DFT results

compound & system & theory & remark & result \\
\hline
monoclinic ZrO$_{2}$ & Ta on the Zr site, lowest formation energy configuration for each q & DD-r2SCAN & not checked against measurements & relaxation volume (charge 0) -1.8 Å³ \\
a-InGaZnO (In:Ga:Zn = 1:1:2) & O atom (neighbours Zn at 1.94 Å (which has 5 O), Zn at 1.97 Å (4 O), Zn at 2.12 Å (4 O), In at 2.14 Å (4 O); 3.42 Å from the defect) at an O vacancy holding two H (charge +1; as H2; the missing O was bonded to 2 In and 2 Zn; nearest metals In at 2.1 Å, Zn at 2.3 Å, In at 2.6 Å, Zn at 3.0 Å and Ga at 3.4 Å) & LAK on r2SCAN geometries & not checked against measurements; a learned potential made the glass; it may ionize in a larger cell; this form is never the stable one in HSE06 & isotropic ¹⁷O hyperfine coupling -83.0 MHz; principal ¹⁷O hyperfine value (smallest in size) -70.0 MHz; principal ¹⁷O hyperfine value (middle in size) -70.0 MHz; principal ¹⁷O hyperfine value (largest in size) -110 MHz \\
Si0.5Ge0.5(100)-(2×1), with one H on each dimer atom & C atom (in C2H5; bonded to 3 H and C) of reacted ZnEt2 (split into C2H5Zn (on Ge) and C2H5 (on Si)), coverage 0.82 per nm² & HSE06 ΔSCF on r2SCAN+rVV10 geometries & its lab check passed, but had no case like this; one random arrangement of the alloy; other products may be lower & core-level C 1s binding energy (from the vacuum level of the adsorbate-free surface, calibrated to one measured line) 289.73 eV \\
clean (110) facet of Mo & tricarbonyl(trimethylenemethane)ruthenium adsorbed on a full inhibitor layer of acetylacetone (enol) (bound by Hacac → C5H7O2* + ½ H2; 3.3 per nm²), supercell area 1.54 nm², p$_{gas}$ = 10 Pa & transition-state theory on r2SCAN+rVV10 & not checked against measurements; with estimated vibrations & log10 of the equilibrium fractional coverage by the intact molecule, ignoring reactions (250 °C) -9.2 \\